DFT results

At the rev-vdW-DF2 level, the reaction Ni(tmeda)Cl2* + AlH2* → Ni(tmeda)Cl* + AlH2Cl* on Al-terminated NiAl(100) (tmeda: tetramethylethylenediamine) (remark: the barrier may be too low, as DFT didn't follow the whole path; the barrier may be far too high, as the path may not begin at the reactant's lowest pose) shows a d(Ni–Cl) at the transition state for the bond being cleaved of 3.60 Å, a Cl–Al distance in the transition state, forming bond of 3.19 Å, an imaginary frequency of the transition state (magnitude, rigid slab) of 28 1/cm, a total net Bader charge of the adsorbed species in the TS geometry of -2.82 e and a ΔZPE‡ (forward) of -0.05 eV. According to rev-vdW-DF2, the elementary step NiCl2* → NiCl* + Cl* on the Si-terminated (111) surface of NiSi2 at a preadsorbed Si coverage of 15.6 nm⁻² (1.15 nm² cell) has a d(Ni–Cl) at the transition state for the bond being cleaved of 2.73 Å, an imaginary frequency of the transition state (magnitude, rigid slab) of 34 1/cm, a total net Bader charge of the adsorbed species in the TS geometry of -1.53 e and a ΔZPE‡ (forward) of 0.00 eV.